First-principles data

- hydrogen interstitial in low-density a-InGaZnO<sub>4</sub> with a density of 4.75 g cm⁻³, sample #1, 168 atoms: r2SCAN + transition-state theory (remark: a learned potential made the glass; the activation energy is too high, to judge by measurements) log D (base 10, D in cm²/s) for the +1 charge state at 100 °C -15.4